Calculated properties

low-density a-InGaZnO₄ (ρ = 5.24 g/cm³), O atom (bonded to 1 In, 2 Ga and 1 Zn; 2.57 Å from the defect) at an O vacancy (charge +2; the missing O was bonded to 1 In, 1 Ga and 2 Zn; nearest metals In at 2.3 Å, Zn at 2.4 Å, Zn at 2.5 Å, Ga at 2.8 Å and Zn at 3.4 Å) / HSE06 on r2SCAN geometries (remark: such values missed their lab check; a learned potential made the glass) / quadrupole coupling C_Q of ¹⁷O: 4.35 MHz